Calculated properties

Compound; Functional; Remark; Result
Mo vacancy–H adatom complex in freestanding monolayer 2H-MoSe₂; HSE06; -; "charge state with the lowest formation energy at midgap E_F 0.00 e; maximum stable charge state 1 e; lowest thermodynamically stable charge state -1 e"
2% biaxially compressed free-standing ML 2H-WS₂ containing one W_S defect; r2SCAN+rVV10; -; charge state with the lowest formation energy at midgap E_F 0.00 e
O on Se's site beside O on Se's site in the same plane in free-standing monolayer 2H-WSe2; HSE06; -; "charge state with the lowest formation energy at midgap E_F 0.00 e; unique stable charge state 0.00 e"
1T-SnS₂ (monolayer, free-standing), defect: K adatom; r2SCAN+rVV10; -; charge state with the lowest formation energy at midgap E_F 1 e
carbon substituting for sulfur in a free-standing black-phosphorus-like puckered SnS monolayer; HSE06; "a further charge may be stable; a charge is only barely stable"; "charge state with the lowest formation energy at midgap E_F 0.00 e; maximum stable charge state 2 e; lowest thermodynamically stable charge state -2 e"
CN substituting for S in freestanding monolayer 2H-MoS₂; dielectric-dependent range-separated hybrid r2SCAN; -; "charge state with the lowest formation energy at midgap E_F 0.00 e; maximum stable charge state 1 e; lowest thermodynamically stable charge state -1 e"
Sn-for-Ga substitution in a freestanding monolayer of GaS; HSE06; -; "charge state with the lowest formation energy at midgap E_F 1 e; maximum stable charge state 1 e; lowest thermodynamically stable charge state -1 e"
P_Se in free-standing monolayer 1T-HfSe₂; r2SCAN+rVV10; -; charge state with the lowest formation energy at midgap E_F -1 e